At the r2SCAN+rVV10 level, the etch step (*Ge)2GeF2 + Br2(g) → (*Ge)GeBrF2 + *GeBr (Br2 breaking the Ge-Ge back bond; once the site has reacted with 1 F2) on Ge(100)-2×1 with the dangling bond of every dimer atom saturated by one F (cell area 1.28 nm²) shows a length of the new Ge-Br bond in the product (shorter of two) of 2.34 Å and a length of the new Ge-Br bond in the product (longer of two) of 2.42 Å.

At the r2SCAN with half a core hole level, an O atom (neighbours Zn at 2.02 Å (which has 4 O), Zn at 2.06 Å (4 O), Zn at 2.09 Å (4 O), In at 2.12 Å (5 O); 2.34 Å from the defect) at an O vacancy (charge +2; the missing O was bonded to 3 In and 2 Zn; nearest metals Zn at 2.2 Å, In at 2.4 Å, In at 2.4 Å, Zn at 2.4 Å and In at 2.6 Å) in amorphous indium-zinc oxide (1:2 In:Zn) (remark: such values missed their lab check; a learned potential made the glass) shows a shift of the onset of the O K-edge absorption (relative to the same atom without the defect) of 0.37 eV and a shift of the centroid of the O K-edge absorption (relative to the same atom without the defect) of -0.23 eV.

According to HSE06 on r2SCAN+rVV10 geometries, HfO2 (polar orthorhombic Pca2₁) doped with Lu on 6.25% of the cation sublattice and charge-balanced by vacancies on 1.56% of O sites (Hf30Lu2O63 SQS (one configuration), (111) film strained biaxially by +2%, collective polarization reversal, o-t-o path) has a theoretical band gap (at the transition state) of 5.40 eV.

At the rev-vdW-DF2//r2SCAN+rVV10 level, the etch step (*Si)GeCl3 + Cl(g) → *Si• + GeCl4(g) (Cl• breaking the last Ge-Si back bond, from the Ge side; once the site has reacted with 2 Cl2) on Si0.5Ge0.5(100)-(2×1) slab with every dimer atom bonded to a single Cl (initial first coordination shell of one Ge: Cl at 2.17, 2.17, 2.17 Å and Si at 2.52 Å, in-plane cell area 1.22 nm²) (remark: not checked against measurements; includes the strain of a crowded layer; its electronic state is in doubt; one random arrangement of the alloy; without the halogen atom's spin-orbit coupling) shows a reaction energy (from the separated reactants to the adsorbed products, before desorption) of -3.50 eV.

At the DD-PBE0 on HSE06 geometries level, the (Y_Ti–Al_Ti) defect complex in anatase TiO2 (charge -1, spin 1/2, about Cs symmetry, nucleus: Y with 6 O at 2.12 to 2.34 Å, part of the defect, 2.34 Å from the atom with the most spin) (remark: this charge is never the stable one; the isotropic part lacks core polarization) shows an isotropic ⁸⁹Y hyperfine coupling a of 4.76 MHz and an axial ⁸⁹Y hyperfine coupling b (A∥ = a + 2b) of -0.48 MHz.

According to TASK on r2SCAN geometries, Tl-doped 4H-SiC (P6₃mc, 1.3×10²¹ cm⁻³, 2.78% of C sites substituted) (ordered array of neutral impurities on hexagonal (h) sites, 4 nearest-neighbor Si, pure host's r2SCAN lattice, local symmetry 3m, spin-orbit coupling neglected) (remark: not checked against measurements) has a theoretical band gap of the undoped host of 2.955 eV.

According to DLPNO-CCSD(T)/CBS//B3LYP-D4 plus ωB97M-V/SMD solvation, the aqueous reaction S(O)2(OH)(OOH) + GeH3(GeH3) → H2SO4 + GeH3(OGeH3) (undissociated molecules at 1 mol/L in pure water, no explicit solvent) (remark: checked against only a few measurements) has a Gibbs energy of reaction at 25 °C of -373.1 kJ/mol.

According to r²SCAN, an O atom (bonded to 3 Ga; to 3 Ga and 1 Zn without the defect; 3.06 Å from the defect) at an O vacancy (charge 0; the missing O was bonded to 2 Ga and 1 Zn; nearest metals Ga at 1.3 Å, Zn at 1.8 Å, Ga at 2.4 Å, Ga at 2.9 Å and Zn at 3.5 Å) in amorphous gallium-zinc oxide (5:1 Ga:Zn) (remark: not checked against measurements; a learned potential made the glass; with the core hole its sign may differ) has an initial-state O 1s binding-energy shift (relative to its element's mean in the defect-free film) of 0.32 eV and an initial-state O 1s binding-energy shift (relative to the same atom without the defect) of -0.15 eV.

At the HSE06 level, C on N's site next to O on N's site in wurtzite AlN [P63mc] (charge -1, spin 1/2, about Cs symmetry, nucleus: N with 4 Al at 1.87 to 1.90 Å, 1.9 Å from the atom with the most spin, mean of 2 alike) (remark: this charge is never the stable one) shows a principal ¹⁴N hyperfine value (smallest in size) of 28.0 MHz, a principal ¹⁴N hyperfine value (middle in size) of 28.2 MHz, a principal ¹⁴N hyperfine value (largest in size) of 33.9 MHz and a core-polarization part of the isotropic ¹⁴N hyperfine coupling of -1.24 MHz.

At the optB88-vdW//rev-vdW-DF2 level, *RuO(OH) → *RuO2 + *H on the Al/Ru-terminated RuAl(110) facet (remark: this method puts whole depositions too far uphill) shows a reaction energy (each species adsorbed separately) of -0.11 eV.

According to HSE06+D3(BJ), an O dangling bond (backed by one Hf) near the interface of amorphous HfO2 on monolayer WSe2 (1.3 Å into the amorphous HfO2 from interface 1, Fermi level at the VBM of monolayer WSe2, against H2 molecules) (remark: one site in one model; includes a wider rearrangement of the stack; not checked against measurements) has a formation energy from the H-passivated site (charge +1) of 2.81 eV.

At the r²SCAN level, interstitial Na near the interface of SiO2 on Si3N4 (4.4 Å into the amorphous Si3N4 from interface 2, bonded to 4 N at charge +1, bonded to 4 N at charge -1, Fermi level at the VBM of amorphous Si3N4, against bcc Na) (remark: one site in one model; not checked against measurements) shows a formation energy (charge +1) of -2.29 eV, a formation energy (charge 0) of -0.14 eV and a formation energy (charge -1) of 0.85 eV.

At the RPBE ΔSCF on r2SCAN+rVV10 geometries level, a C atom (in C2H6N; bonded to 3 H and N; C-N 1.46 Å) of the adsorbed product of the step Ti(NMe2)4 → Ti(NMe2)3* + NMe2* on O-precovered Ru(0001) (0.25 ML, hcp sites, 2×2) (coverage 0.99 × 10¹⁴ cm⁻²) (remark: not checked against measurements; the product may have lower forms) shows a core-level C 1s binding-energy shift (relative to C bonded to 3 H and N in gaseous Ti(NMe2)4, a mean over 8 such atoms, after adding the adsorbate-free surface's work function) of -0.26 eV.

According to r2SCAN ΔSCF, the (v_O–La_Hf) defect complex in ordered Hf0.5Zr0.5O2 [No. 7] (polar orthorhombic phase, Hf and Zr in alternate (001) planes, charge +1, on the O site with 2 Hf at 2.04 to 2.13 Å and 1 Zr at 2.17 Å, atom: O with 2 Zr at 2.11 to 2.24 Å, 1 Hf at 2.15 Å and 1 La at 2.44 Å, 2.4 Å from the defect) (remark: such values missed their lab check) has a core-level O 1s binding-energy shift (relative to the same site in the perfect crystal) of -0.29 eV, a core-level O 1s binding-energy shift (relative to the mean over O's sites in the perfect crystal) of -0.06 eV, an initial-state part of the O 1s shift (relative to the same site in the perfect crystal) of -0.22 eV and a final-state (screening) part of the O 1s shift (relative to the same site in the perfect crystal) of -0.07 eV.

According to PBEsol, the band of the antisymmetric Hf-Cl stretch of Cl bonded to Hf (one mode per cell) at the reacting site before the step O-HfCl3* + H2Se → O-HfCl2(SeH)* + HCl (earlier: HfCl4 binds at O-H and loses Cl as HCl) on hydroxylated (101) face of α-cristobalite SiO2 with 4.9 OH nm⁻² present as single silanols (1.6 nm² surface cell) (remark: such values missed their lab check in r2SCAN+rVV10; less sure, as it couples to atoms that were held) has a harmonic wavenumber of 348 cm-1.

According to rev-vdW-DF2, an ordered monolayer of the thiol C10H5F17S (R-SH → RS* + ½ H2, R = 1H,1H,2H,2H-perfluorodecyl) on bare Al(111) (3.63 molecules per nm², 1 per cell) has a number of gauche bonds in the tails of 0 per cell, a mean number of bonds to the surface of 2 per molecule and a mean bond length from the molecule's S to the surface's Al of 2.46 Å.

According to r²SCAN, the point defect Fe_Sn in tetragonal rutile SnO2 (M_tot = 3 μ_B at q = +1, M_tot = 4 μ_B at q = 0) (remark: this method missed its lab check) has a transition level above valence band (+1/0) of 0.47 eV and a transition level below conduction band (+1/0) of 1.31 eV.

According to HSE06, vanadium (V, which isn't a vacancy) on Si's site next to interstitial C in 4H-SiC [P63mc] (4H polytype, charge +1, spin 1, on the quasi-cubic site of Si, about C3v symmetry, nucleus: Si with 4 C at 1.86 to 1.92 Å, 3.93 Å from the atom with the most spin, mean of 3 alike) (remark: the ground state is unsure) has a net spin on the atom (in its Voronoi cell) of 0.021 electrons, a net s spin on the atom (in its PAW sphere) of 0.003 electrons, a net p spin on the atom (in its PAW sphere) of 0.009 electrons and a net d spin on the atom (in its PAW sphere) of 0.005 electrons.

According to r2SCAN+rVV10, the point defect La_Mg in ordered Mg0.75Cd0.25Te [No. 215] (ordered alloy) (remark: this charge state isn't settled) has a Bader charge of the La atom (defect charge -1) of 1.67 e.

According to r2SCAN+rVV10 on rev-vdW-DF2 geometries, an ordered monolayer of the carboxylic acid C19H38O2 (R-COOH → RCOO* + ½ H2, R = octadecyl) on clean Ta-terminated θ-TaN(0001) (remark: this kind of calculation missed its lab check; at one density or more, a carboxylate has bent over, and binds through its carbon too; at one density or more, a packing with broken molecules is lower, so the layer may not last) has a packing density with the lowest energy per molecule (out of 3.84, 4.48 and 5.38) of 3.84 molecules/nm².

At the HSE06 level, a regular Si-Si bond with added H near the interface of SiO2 on Si0.5Ge0.5(001) strained to Si (within Si0.5Ge0.5, 1.6 Å from interface no. 1) (remark: one site in one model; its depth differs with its charge) shows a net spin moment (charge state 0) of 1 μB, a length of the H atom's shortest bond, to Si (charge state 0) of 1.480 Å, an intrinsic atomic orbital (IAO) charge of the H atom (charge state 0) of -0.16 e and a largest Hirshfeld spin of one atom, on Ge (charge state 0) of 0.42 μB.

According to HISS, the point defect La_Hf in HfSiO4 [No. 141] (M_tot = 2 μ_B at q = +1, M_tot = 1 μ_B at q = 0) has a mass-weighted displacement ΔQ between the charge states (+1/0) of 3.83 amu^½ Å and a largest displacement of an atom between the charge states (+1/0) of 0.40 Å.

According to rev-vdW-DF2, the reaction AlH(CH3)2* → Al(CH3)2* + H* on Al/Rh-terminated RhAl(110) precovered with 15.8 Al per nm² (1.01 nm² cell) (remark: this method puts whole depositions too far uphill; the surface itself rearranges) has a reaction energy (each species adsorbed separately) of 0.23 eV.

At the r2SCAN+rVV10 level, Zn/Au(111) (single adatom) (remark: this method missed its lab check on metal adatoms) shows an adsorption energy from the free atom (negative if bound) of -1.414 eV.